## Y3Si2O6Cl5 in No. 12
DFT-r2SCAN results
electron DOS mass mde: 3.2 m0
effective density of states in the conduction band at room temperature: 1.5e+20 cm^-3
gap to the next-higher conduction band: 0.19 eV
effective hole mass: 5.1 m0
density of states effective mass of holes: 5.4 m0
effective DOS Nv (T = 300 K): 3.2e+20 cm^-3